Computed values

crystal  case  theory  remark  result
amorphous Al<sub>2</sub>O<sub>3</sub> surface with an OH density of 7.2 nm⁻²  MoCl5 adsorbed on a full inhibitor layer of pyrrole (bound by pyrrole + OH* → C4H4N* + H2O; 2.7 per nm²), surface cell area 1.11 nm²  r²SCAN+rVV10  one patch of a glass that a learned potential made; the slab has a lower form  minimum Cl(molecule)–H(surface) distance 2.33 Å; minimum Cl(molecule)–Al(surface) distance 2.40 Å; z-position of the precursor Mo relative to the top heavy atom of the undisturbed layer 0.2 Å; sum of the Bader net atomic charges over the adsorbed molecule -0.74 e
amorphous SiO2 with 4.1 OH per nm²  HfCl4 adsorbed on a full inhibitor layer of trimethoxy(phenyl)silane (bound by SiPh(OMe)3 + H* → SiC8H11O2* + CH4O; 2.1 per nm²), 1.45 nm² cell  r²SCAN+rVV10  one patch of a glass that a learned potential made; the slab has a lower form  minimum Cl(molecule)–H(surface) distance 2.58 Å; smallest separation between an Hf atom of the molecule and an O atom of an inhibitor 2.29 Å; minimum Hf(molecule)–O(surface) distance 2.25 Å; z-position of the precursor Hf relative to the top heavy atom of the undisturbed layer -2.7 Å; sum of the Bader net atomic charges over the adsorbed molecule -0.08 e